We ran HSE06 on a Ge dangling bond (backed by two Ge and one O) with B in place of the Ge near the interface of Al2O3 on Ge(001) (interface 1 (Al2O3 on the upper Ge(001) face), 0.8 Å into the Ge) (remark: one site in one model; the defect moves or rebonds away from this site; not checked against measurements) and found that its passivation reaction energy (negative if exothermic) exchanging atoms with α-rhombohedral B and Ge (Fermi level at mid-gap of Ge) is -0.47 eV.